Crystal, Space group, Case, Method, Remark, Result
tetragonal dititanium nitride (Ti2N), P42/mnm, "interstitial Ar (Ar_i) diffusion, highest saddle point on the [001] migration path, Ar adjacent to 8 Ti and 4 N", r2SCAN, "rough, from a coarse k-mesh", relaxation volume 12.9 Å³
m-zirconium oxide, -, Mo interstitial, r2SCAN, -, Bader charge of the Mo atom in charge state -1 0.71 e
the reaction (CH3)3CNH2* → CH3C(CH2)(CH3)NH2* + H* on Mo(110) precovered with 10.7 F per nm², -, 1.12 nm² cell, r²SCAN+rVV10//rev-vdW-DF2, "the same calculation in rev-vdW-DF2 missed its lab check on clean surfaces' barriers; the layer rearranges into a higher form than its reference, and a lower one may exist; the layer has a lower arrangement that the search missed", "E_TS − E_IS, with the adsorbed reactant as initial state 0.79 eV"
"adsorbed CoCl2 on CoAl(110) (mixed Al/Co termination, CH3CH(CH2)CH3 precoverage 3.3 nm⁻²)", -, lateral cell area: 0.91 nm², rev-vdW-DF2, this method missed its lab check on clean surfaces; it may split as it lands, shift in adsorption energy vs. the clean surface (positive if weaker) 0.04 eV
orthorhombic Cu3Al, Pmmn, "isolated [001] nanowire with a diameter of 0.98 nm, made, 28 atoms per axial period (Al7Cu21), b longer than a, at 300 K, conduction along the wire axis", r2SCAN, not checked against measurements, G_ball 4.92 G₀; conductance per unit cross-section in the ballistic limit 0.506 ×10¹⁵ S/m²; ballistic G/A as a fraction of the bulk value 0.536; ratio of electrical conductivity to that of the bulk for a common constant relaxation time 0.351
orthorhombic silicon carbodiimide nitride (Si2CN4), Aea2, "Na replacing Si, for atomic reservoirs at Δμ(Na) = -1.44 eV and Δμ(Si) = -2.98 eV, zero being the pure element", r²SCAN with HSE06 band edges, the host itself is unstable; the chemical potentials are unsure; not converged with the cell's size; an unsure finite-size correction; not checked against measurements, formation energy in the +3 charge state with the Fermi level at the valence band maximum 2.83 eV; formation energy in the -3 charge state with the Fermi level at the valence band maximum 13.04 eV; formation energy for E_F in the middle of the band gap 4.39 eV
"hydroxyl-terminated monoclinic HfO2 (-111) (terminal OH: 2.3 nm⁻², bridging OH: 2.3 nm⁻², H2O: 2.3 nm⁻²)", -, "surface Hf atom (bonded to 6 O, and to O of the adsorbate; 2.0 Å below the adsorbate-free surface's top heavy atom) beside intact adsorbed EtOH, coverage = 0.76/nm2", r²SCAN on r²SCAN+rVV10 geometries, -, atoms-in-molecules (AIM) charge on Hf in the ground state 2.67 e; atoms-in-molecules (AIM) charge on Hf with the core vacancy present and its charge counted 2.82 e
N_Se in the top Se plane paired with the nearest-site N_Se in the bottom plane of free-standing ML 2H-MoSe2, -, -, rev-vdW-DF2, -, lowest-energy charge state for a mid-gap Fermi level 0.00 e
uncoated RuO2(110) substrate, -, "ordered monolayer of the thiol C8H18S (R-SH → RS* + H*, R = octyl, H* on a surface anion), 2.55 molecules/nm², 1 per cell", rev-vdW-DF2, "r2SCAN+rVV10's magnetism here may be an artefact; without spin, though the layer may be magnetic", N_gauche in the tails 0 per cell; mean molecule–substrate bond count 1 per molecule; adsorbate–surface S–Ru bond length 2.31 Å
NH3 adsorbed on Al-terminated D023-ZrAl3(110), -, -, r²SCAN+rVV10//rev-vdW-DF2, the same calculation in rev-vdW-DF2 missed its lab check on binding energies, free energy of adsorption with harmonic vibrational contributions at 200 °C and 10 Pa 0.07 eV; free energy of adsorption with harmonic vibrational contributions at 300 °C and 10 Pa 0.28 eV; free energy of adsorption with harmonic vibrational contributions at 400 °C and 10 Pa 0.48 eV
hexagonal titanium diboride (TiB2), P6/mmm, "Ge diffusion via vacancies, replacing titanium, with a titanium-site vacancy as its partner", r2SCAN, not checked against measurements; activation energies built on it missed their lab check, E_m in the (001) plane 4.91 eV; upper bound on the 3D migration barrier 8.53 eV; energy of the highest solute–vacancy exchange transition state above the lowest-energy solute–vacancy pair 4.91 eV
"O-covered (7.7 per nm²) rearranged C54-TiSi2(001), starting from the bare surface", -, "reaction H2O(g) → O(surface) + H2(g), A = 1.57 nm² per surface cell", r²SCAN+rVV10, "not checked against measurements; a rebuilt layer, which a real surface needn't reach", "avg. reaction energy, zero to current coverage -1.74 eV"